Calculated properties

Compound & Space group & System & Functional & Remark & E$_{surf}$ [J/m^2] \\
\hline
Cd$_{2}$MgSe$_{3}$ & No. 36 & (100) facet & r2SCAN+rVV10 & - & 0.45 \\
HgCa$_{2}$Ba$_{6}$Se$_{3}$O$_{18}$ & No. 71 & (110) facet & r²SCAN & - & 0.91 \\
In$_{4}$Cd$_{7}$CuAg$_{4}$Se$_{15}$At & No. 1 & (1-11) facet & r²SCAN & - & 0.37 \\
Pa$_{3}$GeSe$_{2}$ & No. 71 & (001) facet & r2SCAN+D4 & - & 1.16 \\
W$_{4}$TiHf & No. 216 & (110) facet & r²SCAN & - & 3.24 \\
CsTh2P3 & P-3m1 & (0001) surface, another cut & r2SCAN+rVV10 & may be polar & 0.96 \\
TiAl$_{2}$O$_{5}$ & No. 9 & (010) facet & r²SCAN & - & 1.96 \\
Ga$_{2}$AgLiO$_{4}$ & No. 7 & (10-1) facet & r²SCAN & - & 1.19 \\
Tc$_{24}$TaGe$_{4}$ & No. 217 & (211) facet & r²SCAN & - & 2.59 \\
WVNaRb$_{4}$O$_{4}$F$_{8}$ & No. 8 & (11-1) facet & r2SCAN+rVV10 & - & 0.44 \\
Sc$_{5}$Lu$_{6}$SiO$_{17}$N & No. 8 & (001) facet & r²SCAN & - & 1.21 \\
ZnLa$_{2}$O$_{4}$ & No. 139 & (103) facet & r²SCAN & may be polar & 1.19 \\